Simulation summary

Task: estimate the B3LYP-D4/C-PCM with 12 explicit outer waters result for [In(H3SiO4)2(H2O)4]+ in aqueous media (octahedral, singlet, ligand bound by 2 O, protonated at O ×6; ligand, in any protonation state: silicate).
Answer: average distance from indium to the oxygen donor atoms of the ligand 2.101 Å, d_avg(In–OH₂) 2.257 Å, number of solute–outer water hydrogen bonds with the solute as donor 10 and H-bond count with outer waters (solute as acceptor) 5